Simulation summary

bare tetragonal SrTiO3(001), TiO2-ended, etch step CCl4(g) → CCl3 (on 2 Ti) + Cl (on 1 Ti), where the CCl3 is held only through its Cl, with no bond from its C to the surface (CCl4 breaking its C-Cl bond), 1.21 nm² cell
functional: r2SCAN+rVV10
remark: the saddle may be that of another motion
Cl-C separation at the saddle point (bond broken in the reaction): 3.40 Å
lower bound on the imaginary frequency of the transition state: 36 cm^-1

Rh(CH2CHCH2)(CO)2 on NH/Rh(211) at a precoverage of 7.5 NH/nm², 1.07 nm² cell
functional: RPBE//rev-vdW-DF2
remark: the same calculation in rev-vdW-DF2 missed its lab check on clean surfaces; the layer rearranges into a higher form than its reference, and a lower one may exist
E_ads (negative if bound): -0.01 eV
adsorption energy difference from the bare surface (positive if weaker): 2.29 eV

reaction Ir(cod)(Cp)* → Ir(cyclo[CCH2CH2CHCHCH2CH2CH])(Cp)* + H* on Ir(211) precovered with 7.7 NH per nm², 1.82 nm² cell, cod: 1,5-cyclooctadiene
functional: optB88-vdW//rev-vdW-DF2
remark: the same calculation in rev-vdW-DF2 missed its lab check on clean surfaces' barriers; an adsorbate's ring lies on the surface, and has nearly left its metal
reaction barrier measured from the adsorbed reactant: 0.88 eV

unsupported 6-cation-layer HfO2 (001) slab cleaved from the tetragonal P42/nmc phase, indexed on a 3.6 × 3.6 × 5.2 Å cell, with 1 HCl taken up on each face per 25 Å² cell
functional: one-shot HSE06 on r2SCAN+rVV10 orbitals and geometries
remark: not checked against measurements; the film left that phase as it relaxed, and what it became depends on the search; sensitive to the arrangement of H; the k-mesh can miss a band edge
IP (average of both sides): 8.47 eV
electron affinity averaged over both surfaces: 3.15 eV

reaction Al(C2H5)(dmap)* → Al(C2H5)* + dmap* on Al/Cu-terminated η2-CuAl(001) (axes b < c < a), dmap: 1-dimethylamino-2-propoxide
functional: optB88-vdW//rev-vdW-DF2
remark: this method puts whole depositions too far uphill
energy of reaction with all species adsorbed separately: 0.32 eV

oxygen vacancy close to the interface between nitrided SiO2 and Si(110), 3.4 Å into the amorphous SiO2 from interface 1, at a site bonded to 2 Si
functional: HISS
remark: one site in one model; shallow levels aren't counted
stable defect charge state q from VBM to CBM of Si: 0.00 e

one Ca atom on free-standing monolayer 1T-PtSe2 with one Se vacancy in the upper face
functional: RPBE on r2SCAN+rVV10 geometries
remark: not checked against measurements
crossing barrier from the upper face to the lower face, with the landed adatom as initial state: 1.73 eV
E_b(bottom→top) through the sheet, referenced to the landing site: 1.47 eV

gaseous W(CO)5(thf)⁻, doublet, in loosely held pieces, anion of: pentacarbonyl(tetrahydrofuran)tungsten
functional: ωB97X-D3(BJ)
W partial atomic charge (Hirshfeld): -0.02 e
integrated spin density on the W atom (Hirshfeld partitioning): 0.30

3C-carborundum, copper incorporated on the silicon sublattice, 3C polytype, charge +1, spin 1, about C3v symmetry, nucleus: C with 3 Si at 1.89 Å and 1 Cu at 2.03 Å, 2.03 Å from the atom with the most spin
functional: r2SCAN on HSE06 geometries
remark: in a test radical the isotropic part was over 25% off the all-electron value
isotropic ¹³C hyperfine coupling constant: 5.12 MHz
anisotropic ¹³C HFC A_aniso (A∥ = A_iso + 2A_aniso): -0.35 MHz

amorphous In-Ga-Zn-O (In:Ga:Zn = 1:3:2), O atom (bonded to 2 Ga and 1 Zn; 2.84 Å from the defect) at an O vacancy with one H 3.8 Å away (charge -1; as H on metal; the missing O was bonded to 3 Ga; the metals nearest to the vacant site are Ga at 1.4 Å, In at 2.1 Å, Zn at 2.4 Å, Ga at 3.3 Å and Ga at 3.4 Å)
functional: HSE06 on r2SCAN geometries
remark: such values missed their lab check; a learned potential made the glass; metals trap two of the electrons, and in HSE06 such forms are almost never as stable as charge +1
¹⁷O quadrupole coupling C_Q (eQV_zz/h): 5.50 MHz

AlH(CH3)2 adsorbed on Cl-precovered (10.0 nm⁻²) Al-terminated Al3Ti(110), 1.4 nm² cell
functional: optB88-vdW//rev-vdW-DF2
remark: the same calculation in rev-vdW-DF2 missed its lab check on clean surfaces; the surface itself rearranges; an adsorbed state may be short-lived; the layer has a lower arrangement that the search missed; may include a further rebuilding of the surface; it binds differently on the clean surface
adsorption energy difference from the bare surface (positive if weaker): -0.18 eV

amorphous Ga-Zn oxide (Ga:Zn = 1:5), Zn atom (bonded to 4 O at 1.91 to 2.00 Å), defect-free, quenched sample 3
functional: HSE06 on r2SCAN geometries
remark: such values missed their lab check; a learned potential made the glass
⁶⁷Zn quadrupole coupling constant (C_Q): 24.4 MHz